First-principles data

compound	symmetry	system	method	result
cubic Mg3ZnTe4	P-43m	-	PBEsol	ΔE_f -0.7 eV/atom
tetragonal K4NaCl5	I4/mmm	at 4 GPa	SevenNet-0 (machine-learned potential)	relative enthalpy ΔH vs. the I4/m polymorph 7.690 meV per atom
TlInSSe	P4/mmm	at 0.5 GPa	PBEsol	V/N 24 Å³/atom
TaNiSi	F-43m	-	PBEsol	ΔE_f -0.4 eV/atom